| Formula | Symmetry | Case | Method | Remark | Result | expt. |
|---|---|---|---|---|---|---|
| AlB | R3m | - | HSE | - | volume 11.1 Å³/atom | - |
| Fr2RbBiH3F3 | Fmm2 | - | HSE | - | density 5.364 g/cm³; mean distance to the nearest neighbour 2.434 Å; lattice constant a 9.785 Å; lattice constant b 9.958 Å; lattice constant c 10.17 Å; mean distance from F to its nearest neighbour 2.382 Å | - |
| CN2Nb3 | P-62m | - | HISS | - | density of states within about 0.2 eV of the Fermi level 0.374 states/eV per atom | - |
| MgS4Se2Zn5 | P3m1 | under biaxial strain of +1% in the (0001) plane | r²SCAN | - | static permittivity 8.7 | - |
| ClI2In2Na | C2/c | - | r²SCAN | - | mean electronic relative permittivity 5.778; long-wavelength refractive index (mean over directions) 2.404 | - |
| MgNb2Rh3 | P4/mmm | - | r²SCAN | - | energy of formation -0.49 eV/atom | - |
| ferrous telluride | Fm-3m | - | r²SCAN+SOC | not the ground state | density of states within about 0.2 eV of the Fermi level 2.351 states/eV per atom; largest spin moment on one atom 3.328 μB; largest orbital moment on one atom, in size 0.166 μB | FeTe (P4/nmm): ordered moment = 2 μB (for Fe, approximate, slightly off-stoichiometric) |
| tetragonal strontium zirconium trioxide | - | - | r²SCAN | - | static permittivity 44.8 | SrZrO3 (Pnma): static permittivity = 30 (ceramic, at 7 GHz) |
| Zr3Sb2O3 | Cmcm | - | r²SCAN | - | density 5.381 g/cm³; mean distance to the nearest neighbour 2.209 Å; lattice constant a 5.805 Å; lattice constant b 11.20 Å; lattice constant c 10.73 Å; mean distance from the Sb site to its 4 nearest neighbours 2.937 Å | - |
| silver magnesium indium oxide (AgMg2InO4) | I-42m | - | SevenNet-0+D3(BJ) (machine-learned potential) | - | elastic constant C44 30.29 GPa; Poisson's ratio (Hill average) 0.395; longitudinal speed of sound in a polycrystal 5.192 km/s; transverse speed of sound in a polycrystal 2.161 km/s; elastic Debye temperature 301.6 K | - |
| ordered Hf0.5Zr0.25Ti0.25SSe | C2/m | - | r²SCAN+D3(BJ)-ATM | - | energy of formation -1.64 eV/atom | - |
| TiAl3-type Pt3Ta | - | - | HSE | - | density of states within about 0.2 eV of the Fermi level 0.264 states/eV per atom; mean Fermi velocity 7.307 10⁵ m/s | - |